DFT results

| Compound | Symmetry | Case | Method | Remark | Surface energy γ [J m-2] |
|---|---|---|---|---|---|
| RhLaSi3 (100) surface | I4mm, tetragonal | - | r2SCAN meta-GGA | - | 1.20 |
| PdLi2Sb (111) surface | F-43m, cubic | - | r²SCAN+rVV10 | - | 0.75 |
| Cd2Ge2As3P (310) surface | C2, monoclinic | - | r2SCAN meta-GGA | - | 0.66 |
| YNi4Si | Cmmm | (130) surface, no spin | r2SCAN meta-GGA | - | 2.09 |
| PbSn4Te5 | I4/mmm | (110) surface | r²SCAN+rVV10 | - | 0.30 |
| Co7Y2 (10-11) surface | R-3m, rhombohedral | - | r2SCAN meta-GGA | - | 1.71 |
| Ba3ZnNb2O9 | P-3m1 | (01-12) surface | r2SCAN meta-GGA | may be polar | 1.37 |
| InZn2AgTe4 (110) surface | I-4, tetragonal | - | r2SCAN meta-GGA | may be polar | 0.35 |
| Ti12Pb7CaO32 (001) surface | Cm, monoclinic | - | r²SCAN+rVV10 | - | 0.30 |
| Cu2PtSc (111) surface | I4/mmm, tetragonal | - | r2SCAN meta-GGA | - | 1.68 |
| ScRbO2 (10-17) surface | R-3m, rhombohedral | - | r2SCAN meta-GGA | - | 0.56 |
| BaSrCeBiO6 | P-1 | (01-1) surface | r²SCAN+rVV10 | perhaps lowered by a distortion | 0.75 |
| monoclinic Nb2SrO6 (10-1) surface | - | - | r2SCAN meta-GGA | - | 1.02 |
| half-Heusler TiPdSn | F-43m | (111) surface | r2SCAN meta-GGA | - | 1.63 |
| AsN9 (11-1) surface | P21/c, monoclinic | - | r²SCAN+rVV10 | - | 0.19 |
| Ce4Li3O4S4 (105) surface | I-42m, tetragonal | - | r2SCAN meta-GGA | may be polar | 0.84 |